According to DD-PBE0, interstitial O in amorphous InGaZnO4 (at a site where it rests at charge 0 as a peroxide ion, with O bonded to Ga at 1.86 Å, and O bonded to Zn at 2.01 Å, In at 2.15 Å, Fermi level at the conduction band minimum, against ½O2) (remark: a learned potential made the glass; not checked against measurements, and a related check on crystals missed; one site in one model) has a charged-state formation energy (q = 0) of 0.77 eV and a charged-state formation energy (q = -2) of -1.90 eV.
At the ωB97X-D3(BJ) level, gaseous Ge(SH)⁺ (singlet, cation of: (sulfanyl)germanium) shows a net Hirshfeld charge on the Ge atom of 0.80 e and a sum of Hirshfeld atomic charges over the SH fragment of 0.20 e.
According to PBE0-D3(BJ)//ωB97X-D3(BJ), the gas-phase dissociative ionization e⁻ + Ga(NH2)2 → Ga(NH2) + NH2⁺ + 2 e⁻ (remark: not checked against measurements) has a thermochemical threshold at 0 K of 12.73 eV.
At the PBE0-D3(BJ)//ωB97X-D3(BJ) level, Cl⁺ fragment ion production via e⁻ + TiCl4(PH3) → TiCl3(PH3) + Cl⁺ + 2e⁻ in the gas phase (remark: not checked against measurements) shows a thermochemical threshold at 0 K of 16.25 eV.
According to HSE06 on r2SCAN geometries, an O vacancy (charge +1; the missing O was bonded to 2 Ga and 2 Zn; nearest metals Zn at 1.6 Å, Ga at 1.8 Å, Ga at 2.3 Å, Zn at 2.4 Å and Ga at 3.4 Å) in amorphous multicomponent oxide with In, Ga and Zn cations in a mole ratio of 1:3:2 (remark: not checked against measurements; a learned potential made the glass; this form is never the stable one in HSE06) has a root-mean-square width of the entire electron spin resonance spectrum arising from indium, gallium and hydrogen hyperfine interactions of 91.1 mT, an rms EPR linewidth ΔB_rms (whole pattern, In, Ga and H hyperfine structure, top-contributing nucleus left out) of 6.3 mT and a normalized participation ratio of the spin density (~170-atom cell) of 0.037.
According to r2SCAN+rVV10, one Re atom on free-standing monolayer 1H-WS2 with two S vacancies, one in each face and as close as they can be (at the transition state for passing through) has an E_def(sheet) of 5.47 eV.
According to ωB97M-V//ωB97X-D3(BJ), the reaction GaH3(PH3)(g) + e⁻ → GaH3⁻(g) + PH3⁺(g) + e⁻ (remark: not checked against measurements) has a thermochemical threshold at 0 K of 10.02 eV.
According to LDA, a 5-layer stack of BN in Ab Bc Ca Ab Bc stacking (stacking written from the bottom layer up, anion sites capitalized) (remark: not checked against measurements) has a lattice parameter fixed to that of the isolated monolayer of 2.489 Å, an electrostatic potential jump from the vacuum below to the vacuum above of 594.2 mV and an out-of-plane polarization P_2D (positive upward) of 5.261 pC/m.
According to LC-ωPBE-D3(BJ)/SMD//B3LYP-D4, the Ga-O bond-breaking step in the aqueous HCl etching of In, Ga, Zn or Sn oxide (e.g. IGZO or ITO, modeled by the Ga(OH)2(H2O)-OIn(OH)2(H2O) cluster) (3 more waters included explicitly, 1 mol dm⁻³ etchant with its components already associated, metal first takes up the new ligand) (remark: this method missed its lab check; rough, as its top isn't a saddle; the metal has fewer neighbors than in many solids, so may react far more easily than its film; the metal may hold too few waters; ωB97M-V's barriers on metals are below measured ones; forms with a further bridge, which can be much lower, were left out) has a Δ‡G at 25 °C (greatest increase from the reactants or any preceding local minimum) of 31.1 kJ/mol and a log10(k_Eyring/s⁻¹) per bond at 25 °C with 1 mol/L pre-associated etchant of 7.3.
At the ωB97M-V//PBE0-D3(BJ) level, the gas-phase reaction SiBr4 → SiBr3 + Br shows a 298 K enthalpy of reaction of 362.1 kJ/mol.
At the RPBE level, Cl substituting for Al at the Σ5 (310)[001] symmetric tilt grain boundary in NiAl with the CsCl structure (1 solute atom per 0.78 nm²) (remark: not checked against measurements; the solute relaxes over 1 Å off that site) shows a segregation energy at the most stable site, relative to a substitutional site in bulk NiAl (negative = favorable segregation) of -1.83 eV.
At the DD-PBE0 on HSE06 geometries level, a silicon vacancy defect (v_Si) in zinc-blende SiGe (ordered alloy, q = -3, S = 1/2, near-C2v) shows a total spin-up minus spin-down population of the Ge atoms of 0.58 electrons and a total spin-up minus spin-down population of the Si atoms of 0.42 electrons.
At the RPBE on rescaled r2SCAN geometries level, a free-standing wire, 0.42 nm across and running along [001], of iridium monosilicide (Pnma, orthorhombic) (Ir3Si3 per period, 6 atoms in total) (remark: partly reconstructed from the ideal cut) shows a highest atom-resolved magnetic moment of 0.34 Bohr magnetons, a lowest site magnetic moment (largest moment taken as positive) of 0.01 Bohr magnetons and a net magnetic moment per 6-atom cell (sum of atomic moments) of 0.71 Bohr magnetons.
At the ωB97M-V//ωB97X-D3(BJ) level, gaseous Sb(SH) (name: (sulfanyl)antimony) shows a Sb(5p) character of the hole left by vertical ionisation of 78 %, a S(3p) character of the hole left by vertical ionisation of 21 % and an rms radius of the orbital vacated by ionization without geometry relaxation of 1.9 Å.
At the r2SCAN+rVV10//rev-vdW-DF2 level, the surface step Rh(CH2CHCH2)2* + O* → Rh(CH2CHCH2)(CH2CHCH)* + OH* on the (111) face of rhodium (remark: the same calculation in rev-vdW-DF2 missed its lab check; the slab's lower magnetic state isn't used) shows an activation energy relative to the separately adsorbed reactants of 1.58 eV.
According to HSE06 on r2SCAN geometries, an O atom (neighbours In at 2.12 Å (which has 5 O), In at 2.16 Å (4 O), In at 2.22 Å (6 O), In at 2.47 Å (6 O); 2.79 Å from the defect) at an O vacancy (charge +1; the missing O was bonded to 3 In and 1 Zn; nearest metals Zn at 2.0 Å, In at 2.1 Å, In at 2.6 Å, In at 3.1 Å and Zn at 3.6 Å) in amorphous multicomponent oxide with In, Ga and Zn cations in a mole ratio of 4:2:3 (remark: not checked against measurements; a learned potential made the glass; it may ionize in a larger cell; this form is never the stable one in HSE06) has an isotropic component of the ¹⁷O hyperfine tensor of -127 MHz, a principal ¹⁷O HFCC (smallest in magnitude) of -113 MHz, a principal value of A(¹⁷O) with the second-largest magnitude of -114 MHz and an oxygen-17 principal hyperfine parameter A of largest magnitude of -154 MHz.
According to HSE06-D3(BJ)//r2SCAN+rVV10, the reaction PH2* → PH* + H* (decomposition of an adsorbed fragment; the group's H moves to a surface Si atom that is two bonds from its site) at two neighbouring top atoms (Si-PH2 and bare Si) on otherwise H-covered 4H-SiC(0001) (0.98 nm² cell) (remark: r2SCAN+rVV10 missed its lab check on barriers) has an activation energy of 0.39 eV and a barrier for the reverse reaction of 0.74 eV.
According to transition-state theory on HSE06-D3(BJ)//r2SCAN+rVV10, the reaction MoO2Br2 → MoO2Br2* (in which the surface's Si-N bond parts) at a full inhibitor layer of acetic acid (bound by AcOH + NH2* → C2H3O2* + NH3; 4.3 per nm²), less one molecule per cell, on amorphous Si3N4 with 4.3 NH2 and 4.3 NH per 100 Å² of surface (1.16 nm² periodic slab, gas held at 10 Pa) (remark: not checked against measurements; its edge-sharing tetrahedra may be unusually reactive; one patch of a glass that a learned potential made; the product can fall back, so it assumes a further step that takes 1 s; the slab has a lower form; with estimated vibrations) has a log10 of the site-normalised net rate (s⁻¹) at 250 °C, parallel reactions not considered of -1.2, a log10 of the site-normalised net rate (s⁻¹) at 400 °C, parallel reactions not considered of -3.4 and a log10 of the site-normalised net rate (s⁻¹) at 550 °C, parallel reactions not considered of -5.2.
At the r²SCAN level, N-doped amorphous In-Zn-O (one N_O, In:Zn = 5:1) (Fermi energy set to the CBM, with respect to ½N2 and ½O2) (remark: a learned potential made the glass; not checked against measurements, and a related check on crystals missed; a single hole may be bound too weakly) shows a standard deviation of the defect formation energy across sites (q = 0) of 0.22 eV.
According to PBEsol ΔSCF on r2SCAN+rVV10 geometries, a surface Al atom (bonded to 6 Ru and 3 Al, and to Cl of the adsorbate; level with the adsorbate-free surface's top heavy atom; one of 3 alike) beside reacted SiMeCl3 (split into CH3Si (on Al and Ru) and 3 × Cl (on Al and Ru)) on pristine RuAl (110) facet (surface coverage 1.00 nm⁻²) (remark: its lab check passed, but had no case like this; other products may be lower) has a ΔBE(Al 2p3/2) vs. the substrate peak of 0.61 eV.
According to r2SCAN-D4//ωB97X-D3(BJ), the gas-phase protolysis IrCp(CO)2 + HCl → IrCl(CO)2 + CpH (remark: the same calculation in ωB97M-V missed its lab check on transition metals' reaction enthalpies) has a H(products) − H(reactants) at 298 K of 83.8 kJ/mol.
At the r2SCAN+rVV10 level, the reaction Zr(acac)* + F* + Hacac(g) → Zr(acac)2* + HF(g) at a top Zr atom (originally bonded to 6 F) on β-ZrF4(100) (1.54 nm² cell) (remark: not checked against measurements; crowded by its periodic images) shows a ΔE_rxn for the ligand-uptake step of -0.40 eV.
At the RPBE//rev-vdW-DF2 level, the dissociation step *Ti(CH3)(NH)Cl3 → *Ti(CH3)Cl3 + *NH on the (100) facet of TiN terminated by both N and Ti (remark: this method puts whole depositions too far uphill) shows a surface reaction energy ΔE, each adsorbate in its own cell of 0.51 eV.
At the r²SCAN level, an In atom (with a share of the trapped electrons; neighbours O at 2.19, 2.30, 2.31, 2.38 and 2.53 Å; nearest metal In at 3.03 Å; 1.86 Å from the defect) at an O vacancy (charge 0; the missing O was bonded to 4 In; nearest metals In at 1.9 Å, In at 2.1 Å, In at 2.2 Å, In at 2.6 Å and In at 3.6 Å) in amorphous ternary oxide containing indium and gallium in a mole ratio of 2 to 1 (remark: a learned potential made the glass; it may ionize in a larger cell) shows a defect-induced increase in the s-electron population of the atom's sphere of 0.16.